Calculated properties

formula, case, method, result
"Ir(CH₂CHCH₂)(CO)₃ + CH₃OH → Ir(CH₃O)(CO)₃ + CH₃CHCH₂ TS (protolysis, gas phase)", singlet reaction channel, ωB97X-D3(BJ), H-C distance (forming bond) 1.42 Å; H-C Mayer bond order (forming bond) 0.51
"Pt(CH₃)₂(CO)₂ + HCl → Pt(CH₃)Cl(CO)₂ + CH₄ TS (protolysis, gas phase)", singlet reaction channel, ωB97X-D3(BJ), H-C distance (forming bond) 1.34 Å; H-C Mayer bond order (forming bond) 0.41
the transition state of the gas-phase protolysis SiH(CH3)3 + HI → SiHI(CH3)2 + CH4, singlet path, ωB97X-D3(BJ), H-C distance (forming bond) 1.23 Å; H-C Mayer bond order (forming bond) 0.52
transition state of the gas-phase protolysis IrCp(CO)2 + HI → IrI(CO)2 + CpH, singlet reaction channel, ωB97X-D3(BJ), H-C distance (forming bond) 1.31 Å; H-C Mayer bond order (forming bond) 0.52
transition state of the gas-phase reaction Hf(CH3O)3Cp + SiH3NHSiH3 → Hf(N(SiH3)2)(CH3O)3 + CpH, singlet path; second reactant: a molecular model of an imide bridge; surface modeled: silicon nitride, ωB97X-D3(BJ), H-C distance (forming bond) 1.34 Å; H-C Mayer bond order (forming bond) 0.57
the transition state of the gas-phase silylation Pt(CH2CHCH2)2 + SiH4 → Pt(CH2CHCH2)(SiH3) + CH3CHCH2, singlet path, ωB97X-D3(BJ), H-C distance (forming bond) 1.56 Å; H-C Mayer bond order (forming bond) 0.29
post-reactive complex in the gas-phase reaction of Rh(CH₂CHCH₂)(CO)₂ with HI to give RhI(CO)₂ and CH₃CHCH₂, multiplicity = 1, ωB97X-D3(BJ), H-C distance (bond that the reaction forms) 1.10 Å; H-C Mayer bond order (bond that the reaction forms) 0.96
"Zn(C₂H₅)₂ + HI → Zn(C₂H₅)I + C₂H₆ TS (protolysis, gas phase)", singlet reaction channel, ωB97X-D3(BJ), H-C distance (forming bond) 1.67 Å; H-C Mayer bond order (forming bond) 0.17
the transition state of the gas-phase protolysis Zn(C2H5)2 + N2H4 → Zn(NH2NH)(C2H5) + C2H6, singlet path, ωB97X-D3(BJ), H-C distance (forming bond) 1.45 Å; H-C Mayer bond order (forming bond) 0.46
reactant complex of the gas-phase reaction HfCpCl3 + HOSiH2OSiH2OH → Hf(OSiH2OSiH2OH)Cl3 + CpH, singlet; second reactant: a molecular model of a pair of neighbouring silanols; surface modeled: silica, ωB97X-D3(BJ), H-C distance (bond that the reaction forms) 3.15 Å; H-C Mayer bond order (bond that the reaction forms) 0.00
transition state of the gas-phase protolysis Rh(C2H4)2Cp + CH3OH → Rh(C2H4)2(CH3O) + CpH, singlet reaction channel, ωB97X-D3(BJ), H-C distance (forming bond) 1.24 Å; H-C Mayer bond order (forming bond) 0.66
transition state of the gas-phase protolysis Ru(C2H5)Cp(CO)2 + N2H4 → Ru(NH2NH)(C2H5)(CO)2 + CpH, singlet reaction channel, ωB97X-D3(BJ), H-C distance (forming bond) 1.35 Å; H-C Mayer bond order (forming bond) 0.56
product complex of the gas-phase protolysis Rh(CH2CHCHCH2)Cp + N2H4 → Rh(CH2CHCHCH2)(NH2NH) + CpH, multiplicity = 1, ωB97X-D3(BJ), H-C distance (bond that the reaction forms) 1.10 Å; H-C Mayer bond order (bond that the reaction forms) 0.91
reactant complex of the gas-phase reaction HfCpCl3 + cyclo[NHSiH2NHSiH2] → Hf(cyclo[NSiH2NHSiH2])Cl3 + CpH, singlet; second reactant: a molecular model of a silazane ring of two Si; surface modeled: silicon nitride, ωB97X-D3(BJ), H-C distance (bond that the reaction forms) 2.96 Å; H-C Mayer bond order (bond that the reaction forms) 0.00
"Zn(CH₃)₂ + CH₃OH → Zn(CH₃O)(CH₃) + CH₄ TS (protolysis, gas phase)", singlet reaction channel, ωB97X-D3(BJ), H-C distance (forming bond) 1.42 Å; H-C Mayer bond order (forming bond) 0.48
transition state of the gas-phase protolysis Mo(CH2CHCH2)Cp(CO)2 + HCOOH → Mo(CH2CHCH2)(HCOO)(CO)2 + CpH, singlet reaction channel, ωB97X-D3(BJ), H-C distance (forming bond) 1.48 Å; H-C Mayer bond order (forming bond) 0.40
"Ga(CH₃)₃ + H₂O₂ → Ga(CH₃)₂(OOH) + CH₄ TS (protolysis, gas phase)", singlet reaction channel, ωB97X-D3(BJ), H-C distance (forming bond) 1.44 Å; H-C Mayer bond order (forming bond) 0.43
the product complex of the gas-phase protolysis CoCp2 + HCl → CoCpCl + CpH, doublet, ωB97X-D3(BJ), H-C distance (bond that the reaction forms) 1.10 Å; H-C Mayer bond order (bond that the reaction forms) 0.92
the reactant complex of the gas-phase reaction HfCp2Cl2 + C6H5OH → Hf(OC6H5)CpCl2 + CpH, "singlet; second reactant: a molecular model of a phenolic hydroxyl; surface modeled: an oxidised carbon mask, or a resist", ωB97X-D3(BJ), H-C distance (bond that the reaction forms) 3.37 Å; H-C Mayer bond order (bond that the reaction forms) 0.00
"Zn(CH₃)₂ + HCOOH → Zn(HCOO)(CH₃) + CH₄ TS (protolysis, gas phase)", singlet reaction channel, ωB97X-D3(BJ), H-C distance (forming bond) 1.46 Å; H-C Mayer bond order (forming bond) 0.41
the reactant complex of the gas-phase protolysis AlH(CH3)2 + N2H4 → AlH(NH2NH)(CH3) + CH4, singlet, ωB97X-D3(BJ), H-C distance (bond that the reaction forms) 3.00 Å; H-C Mayer bond order (bond that the reaction forms) 0.00
"SiH(CH₃)₃ + N₂H₄ → SiH(CH₃)₂(NHNH₂) + CH₄ TS (protolysis, gas phase)", singlet reaction channel, ωB97X-D3(BJ), H-C distance (forming bond) 1.58 Å; H-C Mayer bond order (forming bond) 0.38
product complex of the gas-phase protolysis Rh(C2H4)2Cp + CH3OH → Rh(C2H4)2(CH3O) + CpH, multiplicity = 1, ωB97X-D3(BJ), H-C distance (bond that the reaction forms) 1.11 Å; H-C Mayer bond order (bond that the reaction forms) 0.91
gas-phase silyl-transfer TS leading from the reactants Al(CH₃)₃ and SiH₄ to the products Al(SiH₃)(CH₃)₂ and CH₄, singlet reaction channel, ωB97X-D3(BJ), H-C distance (forming bond) 1.51 Å; H-C Mayer bond order (forming bond) 0.32
gas-phase reaction Ru(EtCp)(dmpd) + Si(OH)(NH2)3 → Ru(OSi(NH2)3)(dmpd) + EtCpH, "second reactant: a molecular model of a silanol on nitride; surface modeled: silicon nitride; EtCpH: 1-ethylcyclopentadiene, dmpd: 2,4-dimethylpentadienyl", ωB97X-D3(BJ), H-C distance (new bond in the second product) 1.11 Å; H-C Mayer bond order (new bond in the second product) 0.92
reactant complex of the gas-phase protolysis Ir(MeCp)(chd) + HCOOH → Ir(HCOO)(chd) + MeCpH, "singlet; MeCpH: 1-methylcyclopentadiene, chd: 1,3-cyclohexadiene", ωB97X-D3(BJ), H-C distance (bond that the reaction forms) 2.62 Å; H-C Mayer bond order (bond that the reaction forms) 0.03
product complex of the gas-phase protolysis Ir(EtCp)(chd) + N2H4 → Ir(NH2NH)(chd) + EtCpH, "singlet; EtCpH: 1-ethylcyclopentadiene, chd: 1,3-cyclohexadiene", ωB97X-D3(BJ), H-C distance (bond that the reaction forms) 1.10 Å; H-C Mayer bond order (bond that the reaction forms) 0.90
complex of Co(SiH₃)(CO)₃ with CH₃CHCH₂ resulting from gas-phase silyl group transfer between Co(CH₂CHCH₂)(CO)₃ and SiH₄, multiplicity = 1, ωB97X-D3(BJ), H-C distance (bond that the reaction forms) 1.10 Å; H-C Mayer bond order (bond that the reaction forms) 0.96
product complex of the gas-phase protolysis RhCp(CO)2 + HCl → RhCl(CO)2 + CpH, multiplicity = 1, ωB97X-D3(BJ), H-C distance (bond that the reaction forms) 1.10 Å; H-C Mayer bond order (bond that the reaction forms) 0.92
"TS(MoO₂Cl₂ + HCHO → Mo(HCOO)(OH)Cl₂, gas-phase addition)", reaction step 2 of 2 on the singlet potential energy surface, ωB97X-D3(BJ), H-C distance (bond that the reaction breaks) 1.46 Å; H-C Mayer bond order (bond that the reaction breaks) 0.49; H-O distance (bond that the reaction forms) 1.33 Å; H-O Mayer bond order (bond that the reaction forms) 0.43; C-O distance (bond that the reaction forms) 1.33 Å; C-O Mayer bond order (bond that the reaction forms) 1.05
product complex of the gas-phase protolysis Mo(CH2CHCH2)Cp(CO)2 + HI → MoCpI(CO)2 + CH3CHCH2, multiplicity = 1, ωB97X-D3(BJ), H-C distance (bond that the reaction forms) 1.10 Å; H-C Mayer bond order (bond that the reaction forms) 0.96
transition state of the gas-phase reaction Ru(C2H5)Cp(CO)2 + cyclo[NHSiH2NHSiH2] → Ru(cyclo[NSiH2NHSiH2])Cp(CO)2 + C2H6, singlet path; second reactant: a molecular model of a silazane ring of two Si; surface modeled: silicon nitride, ωB97X-D3(BJ), H-C distance (forming bond) 1.34 Å; H-C Mayer bond order (forming bond) 0.48